When H substituting for O (site 1 of 2) in MgAl2TiO6 [R3] (1 in 24) is calculated with r2SCAN, the M_tot per cell is 1 μB and the maximum site-projected spin moment is 0.682 μB. When Hf_Zn in ecandrewsite (zinc metatitanate) (with 25% hafnium) is calculated with PBEsol+SOC, the M_tot per cell is 1.998 μB, the maximum site-projected spin moment is 0.553 μB and the largest orbital moment magnitude on any atom is 0.016 μB. When H_i^{×} in rutile-type zirconium dioxide (supercell of 24 atoms) is calculated with PBEsol (remark: doubtful), the M_tot per cell is 0.000 μB and the maximum site-projected spin moment is 0.000 μB. We ran DSH on P substituting for Se (site 1 of 4) in In3GaSe4 [P-6m2] (1 in 24) (remark: doubtful) and found that its M_tot per cell is 1 μB. When V_Cs^{×} in trigonal PtRbCsC2 [No. 156] (supercell of 30 atoms) is calculated with r2SCAN+rVV10, the M_tot per cell is 1 μB and the maximum site-projected spin moment is 0.094 μB. We ran r2SCAN on Se_B in chalcopyrite CuBS2 (on 1 of 10 sublattice sites) and found that its M_tot per cell is 1 μB and its maximum site-projected spin moment is 0.182 μB. We ran optPBE-vdW on a vanadium dopant on a S site in rhombohedral gallium(II) sulfide [No. 166] (with 12.5% vanadium) and found that its M_tot per cell is 1 μB and its maximum site-projected spin moment is 1.153 μB. We ran mTASK on V_In^{×} (site 1 of 2) in rhombohedral HfIn2MgO6 [No. 146] (supercell of 40 atoms) and found that its M_tot per cell is 3 μB and its maximum site-projected spin moment is 0.661 μB. We ran r2SCAN on Cr substituting for B (site 2 of 4) in B3Si [Imma] (1 in 24) and found that its M_tot per cell is 3 μB and its maximum site-projected spin moment is 2.486 μB. We ran r2SCAN on Ga_Ni in trirutile-type nickel tantalate (on 1 of 4 sublattice sites) and found that its M_tot per cell is 5.002 μB and its maximum site-projected spin moment is 1.533 μB. We ran r2SCAN+rVV10 on V_O^{×} (site 1 of 3) in namansilite (MnNaSi2O6) (supercell of 40 atoms) and found that its M_tot per cell is 16 μB and its maximum site-projected spin moment is 3.840 μB. We ran PBEsol on W substituting for Sn in kesterite Cu2ZnSnSe4 [I-4] (1 in 5) and found that its M_tot per cell is 1.926 μB and its maximum site-projected spin moment is 1.027 μB.